DFT (r2SCAN) gives a Pt-on-vanadium substitution in VN [P-6m2, no. 187] a Bader charge of Pt of 0.32 e, a magnetic moment of Pt of 0 μB, a relaxation volume of 5.5 Å³, a shortest Pt-N distance of 2.12 Å and a shortest Pt-V distance of 2.61 Å.
DFT (r2SCAN) predicts that Pt hopping between interstitial positions in TaB2 [P6/mmm, no. 191] has a Bader charge of Pt (at the transition state) of -0.85 e, a magnetic moment of Pt (at the transition state) of 0 μB, a relaxation volume (at the transition state) of 30.0 Å³, a shortest Pt-B distance (at the transition state) of 2.24 Å and a shortest Pt-Ta distance (at the transition state) of 2.54 Å.
DFT (r2SCAN) gives an extra Pt atom in fluorosilicate glass (SiOF) with 7% F (charge 0, mean over cells) (remark: the glass is a bond-switching model) a Bader charge of Pt (at the transition state of migration) of -0.12 e, a net spin moment (at the transition state of migration) of 0.0 μB, a distance from Pt to its nearest atom (at the transition state of migration) of 2.05 Å and a strain energy of the glass (at the transition state of migration) of 1.73 eV.
DFT (r2SCAN) predicts that a Pt-on-Si substitution in NbSi2 [P6222, no. 180] has a Bader charge of Pt of -1.32 e, a magnetic moment of Pt of 0 μB, a relaxation volume of 5.6 Å³, a shortest Pt-Si distance of 2.53 Å and a shortest Pt-Nb distance of 2.71 Å.
DFT (r2SCAN) gives an extra Pt atom in amorphous W64B20N16 (relaxed from the largest voids, mean over sites) (remark: a learned potential made the glass) a Bader charge of Pt (at the easiest hop's saddle) of -1.00 e, a Bader volume of Pt (at the easiest hop's saddle) of 18.9 Å³, a magnetic moment of Pt (at the easiest hop's saddle) of 0 μB and a distance from Pt to its nearest atom (at the easiest hop's saddle) of 2.14 Å.
DFT (PBEsol) predicts that PtFe [P4/mmm, no. 123] (L1_0 ordered structure) has a Bader charge of Pt (on the site beside 8 Fe and 4 Pt) of -0.63 e, a Bader charge of Fe (on the site beside 8 Pt and 4 Fe) of 0.63 e, an atomic magnetic moment of Pt of 0.33 μB and an atomic magnetic moment of Fe of 2.84 μB.
r²SCAN on r²SCAN+rVV10 geometries gives a surface Pt atom (bonded to 9 Pt, and to Cl of the adsorbate; level with the adsorbate-free surface's top heavy atom; one of 6 alike) beside the adsorbed product of the step TiCl3* → TiCl2* + Cl* (earlier: TiCl4 dissociates at its bond to Cl) on bare Pt(111) (coverage 0.94 per nm²) (remark: the program warned about the relaxation's electronic state; the product may have lower forms) a Bader charge of Pt (ground state) of 0.06 e, a Bader charge of Pt (with the core hole, counting its charge) of 0.10 e and a range of the initial-state Pt 4f7/2 shifts over the like atoms (highest less lowest) of 0.07 eV.
DFT (r2SCAN) gives Pt on P's site in MoP [P-6m2] a Bader charge of Pt of -0.89 e, a magnetic moment of Pt of 0 μB, a relaxation volume of 6.9 Å³, a shortest Pt-Mo distance of 2.57 Å and a shortest Pt-P distance of 3.08 Å.
DFT (r2SCAN) predicts that an interstitial Pt atom in amorphous hydrogenated silicon nitride, a-SiN:H, containing 20 at.% H (net charge 0, mean of the cells) (remark: the glass is a bond-switching model) has a Bader charge of Pt (at the transition state of migration) of -0.24 e, a net spin moment (at the transition state of migration) of 0.0 μB, a distance from Pt to its nearest atom (at the transition state of migration) of 1.88 Å and a strain energy of the glass (at the transition state of migration) of 1.58 eV.